formula  space group  case  theory  remark  result
GaAlPSb  No. 115  -  mTASK  -  theoretical widest gap near the Fermi level 1.449 eV; theoretical gap between filled and empty levels 1.449 eV
TaNbNi  Fddd  (100) surface, 3.8 Å film  r²SCAN+SOC  -  theoretical band gap 0.00 eV
Ag2InSe2S  Cc  (010) surface, 6.2 Å film  DFT (r2SCAN)  -  density of states within about 0.2 eV of the Fermi level 0.785 states/eV per atom
Zr2Pt2AlBi  No. 122  -  r²SCANh  -  theoretical band gap 1.48 eV
NbW3Mo6  No. 11  (010)-oriented surface, 8.9 Å film  HSE12s  -  work function 4.69 eV
CsNa2H3  No. 71  -  mBEEF  doubtful: it includes the strain energy of another functional's geometry  formation energy -0.29 eV/atom
MgPb2SSe2  No. 156  (11-20)-oriented surface, 10.2 Å film  DFT (LDA)  -  theoretical smallest direct gap 1.381 eV
Ba4Pd3Cu  No. 25  -  DFT-PBEsol  -  density of states within about 0.4 eV of the Fermi level 0.498 states/eV per atom